First-principles data

We ran DFT-PBE on a sheet of ZrSnS$_{4}$ (+1% in-plane biaxial strain) and found that its electron band mass is 0.40 mₑ.
When ordered Mg$_{0.25}$Zn$_{0.75}$S$_{0.75}$Te$_{0.25}$ [No. 156] is calculated with LAK, the electron band mass is 0.23 mₑ.
We ran DFT-PBE on a sheet of BiSbGa$_{2}$Te$_{6}$ (+3% in-plane biaxial strain) and found that its electron band mass is 0.21 mₑ.
We ran DFT-r2SCAN on ordered Hf$_{0.5}$Zr$_{0.5}$O$_{2}$ [No. 7] (biaxially strained by -0.5% in the (001) plane) (remark: doubtful) and found that its electron band mass is 2.02 mₑ.